Simulation summary

When a neutral Y vacancy (VY) in B2 Pt6 Y1 [P6/mmm] (calculated in a cell of 54 atoms) is calculated with r²SCAN, the electronic density of states near the Fermi level (within about 0.4 eV) is 0.293 states/eV per atom.

When a Cd1 O6 Sn1 W1(100) slab [P4₂nm] (9.7 Å slab) is calculated with HSE, the E_surf is 0.78 J/m2.

We ran r²SCAN on the (110) surface of CoPtCuAl5 [P4mm] (8.0 Å film) and found that its calculated band gap is 0.00 eV.

When the (001) surface plane of VP₄ (vanadium tetraphosphide) [C2/m] (19.5 Å slab) is calculated with GGA-PBEsol, the electronic density of states near the Fermi level (within about 0.2 eV) is 0.374 states/eV per atom.

We ran HSE on a neutral Au vacancy (VAu) (site 1 of 2) in Au3 Nb13 [Pmmm] (calculated in a cell of 32 atoms) and found that its electronic density of states near the Fermi level (within about 0.4 eV) is 0.844 states/eV per atom.

When substitutional Ir on the Os site (IrOs) in Cs1 O4 Os1 Rb2 [I-4m2] (1/4 substitution) is calculated with DFT-LDA (remark: doubtful: it includes the strain energy of another functional's geometry), the substitutional energy is 1.36 eV.

We ran r2SCAN0 on substitutional S on the O site (SO) in ScOF (scandium oxide fluoride) [Pnma] (1/16 substitution) and found that its calculated largest spacing between adjacent energy levels near the Fermi level is 6.694 eV and its calculated occupied-unoccupied gap is 6.694 eV.

When Zr substituting for Ti (14-fold site) in Ti6Ga2C [P-62m] (1 in 18) is calculated with GGA-PBEsol, the electronic density of states near the Fermi level (within about 0.4 eV) is 0.940 states/eV per atom.

We ran MGGAC on a Ca2 Sr5(110) slab [C2/m] (10.6 Å slab) and found that its calculated band gap is 0.00 eV.

When ordered AlP₀.₂Sb₀.₈ [I-4] is calculated with HSE (remark: doubtful), the effective mass of electrons is 0.33 m_e.

We ran MACE-MPA-0 (machine-learned potential) on neutral interstitial Co (Coᵢ) in Co1 Sc6 Te2 [P-62m] (27-atom supercell, referenced to the pure elements) and found that its formation energy is 0.14 eV.

We ran GGA-PBEsol on Al3 Ni2 Ru1 [P4/mmm] and found that its heat of formation is -0.68 eV per atom.

We ran r²SCAN on a Cu5 Pt2(001) slab [C2/c] (10.2 Å slab) (remark: doubtful) and found that its electronic density of states near the Fermi level (within about 0.2 eV) is 0.387 states/eV per atom.

When substitutional Bi on the Se site (BiSe) in Na3 Nb1 S2 Se2 [Fmm2] (1/8 substitution) is calculated with GGA-PBEsol, the unit cell dimension a is 9.280 angstrom, the lattice constant b is 11.00 angstrom, the unit-cell edge length c is 7.643 angstrom, the mean shortest interatomic distance from the doping site is 2.769 angstrom and the volume change per atom is 2.715 %.

We ran r²SCAN on Mg1 O4 Ru1 [P2₁/c] and found that its calculated band gap is 0.00 eV.

When a Bi1 La1 O2 Te1(100) slab [I4mm] (6.1 Å slab) is calculated with r²SCAN, the E_surf is 0.95 J/m2.